amorphous InZnO_x (In/Zn = 1/2), O atom (bonded to 4 Zn; 3.04 Å from the defect) at an O vacancy holding one H (charge +1; as H on metal; the missing O was bonded to 1 In and 3 Zn; nearest metals Zn at 1.6 Å, Zn at 2.3 Å, In at 2.3 Å, Zn at 2.9 Å and Zn at 3.6 Å)
functional: HSE06 on r2SCAN geometries
remark: such values missed their lab check; a learned potential made the glass; includes a lasting rearrangement of the glass
¹⁷O C_Q: 2.49 MHz

amorphous InGaZnO4, O atom (bonded to 1 In, 1 Ga and 2 Zn; 3.09 Å from the defect) at an O vacancy holding two H (charge +2; as one H on metal and a hydroxyl; the missing O was bonded to 3 In; nearest metals In at 2.0 Å, In at 2.1 Å, In at 2.3 Å, Zn at 3.1 Å and In at 3.2 Å)
functional: HSE06 on r2SCAN geometries
remark: such values missed their lab check; a learned potential made the glass
¹⁷O C_Q: 2.34 MHz